First-principles data

HSE06 with spin-orbit coupling predicts that SnC<sub>2</sub>NH<sub>8</sub>I<sub>2</sub>Br (P1) has a direct–fundamental bandgap difference ΔE<sub>g</sub> in HSE06 with SOC of 0.01 eV.
HSE06 with spin-orbit coupling predicts that Cs2SrCdBiAs (Pmc2_1) has a direct–fundamental bandgap difference ΔE<sub>g</sub> in HSE06 with SOC of 0.00 eV.
HSE06 with spin-orbit coupling gives PbPoS<sub>3</sub> (R3c) a direct–fundamental bandgap difference ΔE<sub>g</sub> in HSE06 with SOC of 0.01 eV.
HSE06 with spin-orbit coupling gives HgAlSbTe (Pmm2) a direct–fundamental bandgap difference ΔE<sub>g</sub> in HSE06 with SOC of 0.00 eV.
HSE06 with spin-orbit coupling predicts that Bi<sub>3</sub>PTe<sub>2</sub>Br<sub>2</sub> (R3m) has a direct–fundamental bandgap difference ΔE<sub>g</sub> in HSE06 with SOC of 0.01 eV, a valley splitting at the valence band maximum (HSE06) of 0.000 meV and a proportion of Rashba-type spin texture at the CB edge calculated with HSE06 of 100 %.
HSE06 with spin-orbit coupling predicts that PbCO<sub>3</sub> (R3m) has a direct–fundamental bandgap difference ΔE<sub>g</sub> in HSE06 with SOC of 0.05 eV, a valley splitting at the valence band maximum (HSE06) of 10 meV and a proportion of Rashba-type spin texture at the CB edge calculated with HSE06 of 48 %.
HSE06 with spin-orbit coupling predicts that Rb<sub>4</sub>Sr<sub>3</sub>Bi(CO<sub>3</sub>)<sub>4</sub>SF<sub>3</sub> (Pmm2) has a direct–fundamental bandgap difference ΔE<sub>g</sub> in HSE06 with SOC of 0.02 eV.
HSE06 with spin-orbit coupling predicts that Bi<sub>2</sub>Te<sub>3</sub>·4H<sub>2</sub>O (Cm) has a direct–fundamental bandgap difference ΔE<sub>g</sub> in HSE06 with SOC of 0.19 eV, a valley splitting at the valence band maximum (HSE06) of 0.000 meV and a proportion of Rashba-type spin texture at the CB edge calculated with HSE06 of 99 %.